Q: What does r2SCAN+rVV10 give for KCdAs [P63/mmc, no. 194]?
A: The D_calc is 4.33 g/cm^3, the energy relative to the most stable decomposition products is 33 meV per atom and the cohesive energy per atom is 2.29 eV per atom.

Q: What does r2SCAN meta-GGA give for ScTe3 [P21/m, no. 11]?
A: The magnetization M is 0.00 μ_B/atom.

Q: What does r2SCAN meta-GGA give for Pd6PH3 [P4mm, no. 99]?
A: The shear elastic modulus is 46 GPa and the Young's modulus of elasticity is 127 GPa.

Task: estimate the HSE06 with independent particles result for Fe2TeO6 [P42/mnm, no. 136] (wavelength: 193).
Answer: HSE06 absorption coefficient at 193 nm 63.40 per μm, independent-particle optical dielectric constant from the HSE06 band structure 4.41 and Abbe number ν_d calculated with HSE06 bands 18.5

Task: estimate the a calculation of effective masses (r2SCAN on HSE06's structure, without spin-orbit coupling) result for Zn5BeSe4Br4 [P222] (remark: or more).
Answer: largest principal effective mass of holes 50 mₑ

Q: What does r2SCAN meta-GGA give for Ca2TeF2 [P-3m1, no. 164]?
A: The magnetization M is 0.00 μ_B/atom.

Q: What does r2SCAN, of the electrons alone, at long wavelengths give for Na3TaSeS3 [R3c, no. 161]?
A: The double refraction is 0.048 and the refractive index is 2.124.

Q: What does r2SCAN meta-GGA give for wurtzite AlN [P63mc]?
A: The ε(0) is 8.2.
Measurements on it find a static permittivity of 8.5 (wurtzite, approximate).

Task: estimate the perturbation theory (r2SCAN) result for Cu2CdP8 [P21/c, no. 14] (temperature: 300, bands: hse06, carriers: holes, doping: 19).
Answer: ε_∞ used in AMSET 13.1

Q: What does r2SCAN meta-GGA give for the (101) surface of HfZrCu [P4/nmm]?
A: The electron work function is 3.80 eV.

Task: estimate the HSE06 hybrid DFT result for V2O5 [C2/m].
Answer: calculated band gap 3.54 eV
Measurements on V2O5 (Pmmn) find a band gap of 2.34 eV.

Task: estimate the rev-vdW-DF2 result for Zr2N [R-3m, no. 166].
Answer: enthalpy of formation -1.30 eV per atom

Q: What does r2SCAN meta-GGA give for Nd4NiSi3O13 [P63, no. 173] (temperature: 300) (remark: without scattering by spins)?
A: The κ_L along the highest-κ direction at room temperature (r2SCAN, BTE) is 1.12 W m⁻¹ K⁻¹, the direction-averaged phonon thermal conductivity of the isotopically pure crystal at room temperature from the Boltzmann transport equation with r2SCAN is 1.12 W m⁻¹ K⁻¹, the lattice thermal conductivity along the a axis at room temperature from the Boltzmann transport equation with r2SCAN is 1.10 W m⁻¹ K⁻¹, the κ_lat,b (300 K, BTE, r2SCAN) is 1.10 W m⁻¹ K⁻¹ and the phonon thermal conductivity along the c axis at room temperature from r2SCAN Boltzmann transport calculations is 1.12 W m⁻¹ K⁻¹.

Task: estimate the r2SCAN meta-GGA result for BeAlF5 [C2/c].
Answer: D_calc 2.91 g/cm^3, energy relative to the most stable decomposition products 5 meV per atom and cohesive energy per atom 5.39 eV per atom

Q: What does r2SCAN meta-GGA give for the (110) face of GdLu3O6 [Ia-3, no. 206]?
A: The surface energy per unit area is 1.41 J m⁻².

Task: estimate the r2SCAN+rVV10 result for La2In2BiSb3 [Pm, no. 6].
Answer: enthalpy of formation -0.81 eV per atom